Computed values

In2Ga3As2Bi3 (space group Imm2) (+1.5% isotropic strain within the (001) plane) was studied in SOGGA, where its computed electronic band gap equals 0.00 eV.
Within PBEsol+DMFT, the zirconium ruthenium silicide Zr6RuSi2 (space group P-62m) is found to have a computed electronic band gap of 0.00 eV.
Within Hartree-Fock, Cd5ZnS4Te2 (space group P3m1) is found to have a computed electronic band gap of 6.22 eV.
In the lab, Li2CdGeS4 (Pmn21) shows a band gap of 3.1 eV. Within AM05, Li2CdGeS4 (space group I-42m) is found to have a computed electronic band gap of 2.25 eV.
Within HISS, CI2Se4 (space group Pna21) is found to have a computed electronic band gap of 2.72 eV.
Within r2SCAN, Li3MgCd4 (space group P-4m2) is found to have a computed electronic band gap of 0.00 eV.
Experiment gives unstrained NbRu3 (phase not stated) a band gap of 0 eV (a metal, no gap). L12 NbRu3 (space group Pm-3m) (+1.2% uniaxial deformation along [110]) was studied in vdW-DF, where its computed electronic band gap equals 0.00 eV.
CdHgSe2 (space group P4/mmm) (on the lattice of CdHgS2) was studied in LDA, where its computed electronic band gap equals 0.00 eV.
Tl2TeS4 (space group C2/m) was studied in rev-vdW-DF2, where its computed electronic band gap equals 0.20 eV.
Within DD-PBE0, the calcium magnesium tungsten oxide Ca3MgW4O16 (space group C2) is found to have a computed electronic band gap of 5.53 eV.
In experiments on SiSe2 (phase not stated), the band gap is 2.4 eV. SiSe2 (space group P-3m1) was studied in SCAN0, where its computed electronic band gap equals 2.05 eV.
Ga7AlTeSe7 (space group P3m1) (at 2 GPa) was studied in HSE06+D3, where its computed electronic band gap equals 1.32 eV.